According to HSE06 hybrid DFT, a (110) film of AgZrMg (about 12 Å thick (on the ordered crystal's own axes)) has a workfunction of 3.98 eV.

At the GGA-PBEsol level, a (110) film of ZrTiCoPd (about 8 Å thick (on the ordered crystal's own axes)) shows a workfunction of 3.93 eV.

According to GGA-PBEsol, a (110) film of AuY₂Mg (about 8 Å thick, with Cu for the outermost Au) has a workfunction of 3.49 eV.

At the GGA-PBEsol level, a (110) film of MgCa₄Sr (about 8 Å thick (on the ordered crystal's own axes)) shows a workfunction of 2.83 eV.

According to r2SCAN meta-GGA, a (101)-oriented Nb₄TiGe₃ surface (space group I4/mcm) (11.2 Å film) has a workfunction of 4.09 eV.

According to vdW-DF3-opt1, the (001) surface of Nb6Mo5Mn (space group Immm) (20.2 Å film) has a workfunction of 4.71 eV.

At the HSE06 hybrid DFT level, a (110)-oriented Bi₂Pd₄Ca₃ surface (space group C2/m) (8.4 Å film) shows a workfunction of 3.61 eV.

According to v2-sregTM, the (100) surface of BaPdAlSi2 (space group I-4m2) (6.4 Å film) has a workfunction of 3.65 eV.

At the GGA-PBEsol level, a (10-10)-oriented Pt₅Fe surface (space group P-62m) (4.1 Å film) shows a workfunction of 5.31 eV.

At the DFT-LDA level, a (100)-oriented SnNi₂Pu₂ surface (space group P4/mbm) (10.5 Å film) (remark: not the ground state) shows a workfunction of 3.24 eV.

At the r2SCAN meta-GGA level, a (100) film of Ru₂TaGe (about 8 Å thick (on the ordered crystal's own axes)) shows a workfunction of 4.54 eV.

According to GGA-PBEsol, a (110)-oriented AlBa₂ surface (space group C2/m) (8.8 Å film) (remark: doubtful: a label or description may not fit the structure that was computed) has a workfunction of 2.29 eV.

At the r2SCAN+SOC level, the (10-10) surface of Mo2C (space group P-31m) (4.5 Å film) shows a workfunction of 4.24 eV. In experiments on Mo2C (phase not stated), the work function is 4.74 eV.

At the HSE06 hybrid DFT level, a (110)-oriented RuMo₂Ti₂ surface (space group I4/mmm) (8.7 Å film) shows a workfunction of 4.51 eV.

According to SG4, a (110) film of RuCrNbTa (about 11 Å thick) has a workfunction of 4.52 eV.

According to HSE06 hybrid DFT, a (11-20) film of Sn₂CuAuPd (about 9 Å thick (on the ordered crystal's own axes)) has a workfunction of 4.54 eV.